Simulation summary

Compound  Space group  System  Theory  Calculated bandgap [eV]  experiment
common salt (NaCl)  -  (110)-plane biaxial strain: +1.6%  HSE06  6.4  unstrained NaCl (Fm-3m): band gap = 8.75 eV
CaPd2P4  I4/mmm  -  revTPSS  0.0  -